DFT results

When the zirconium oxide Zr2O3 (P-4m2, #115) is calculated with r2SCAN, the ωp,min over all directions is 1.56 eV, the highest Drude plasma frequency along any direction is 2.27 eV, the plasma frequency along the a axis is 2.27 eV, the ħω_p,b is 2.27 eV, the plasma frequency ωp along c is 1.56 eV and the root-mean-square band velocity at EF is 3.69 10⁵ m/s.

We ran r2SCAN on the zirconium niobium germanide Zr2NbGe2 (P4/mbm, #127) and found that its ωp,min over all directions is 3.21 eV, its highest Drude plasma frequency along any direction is 3.57 eV, its plasma frequency along the a axis is 3.57 eV, its ħω_p,b is 3.57 eV, its plasma frequency ωp along c is 3.21 eV and its root-mean-square band velocity at EF is 4.79 10⁵ m/s.